Computed values

GeSi<sub>3</sub> (P-4m2, No. 115), tungsten at an interstitial site (W<sub>i</sub>), ordered compound, μ<sub>i</sub> set to the pure elements / rev-vdW-DF2 with HSE06 band edges (remark: a lower state may be missing; not checked against measurements) / formation energy (E<sub>F</sub> = E<sub>g</sub>/2): 3.50 eV / thermodynamically stable charge state at E<sub>F</sub> = E<sub>VBM</sub> + E<sub>g</sub>/2: 0.00 e